We ran PBEsol on HSE06 geometries on Ga on Si's site next to Sn on Si's site in diamond cubic Si in Fd-3m (charge 0, spin 1/2, about C3v symmetry, nucleus: Si with 3 Si at 2.34 to 2.35 Å and 1 Sn at 2.53 Å, 2.53 Å from the atom with the most spin, mean of 3 alike) (remark: probably depends on the cell's size; the isotropic part lacks core polarization) and found that its isotropic ²⁹Si hyperfine coupling a is 0.06 MHz and its axial ²⁹Si hyperfine coupling b (A∥ = a + 2b) is -2.79 MHz.